Li$_4$AgCuSb$_2$ (space group R3m, #160), (11$\bar{2}$0) facet, d$_{slab}$ = 9.2 Å | GGA-PBE | electron affinity (EA): 3.22 eV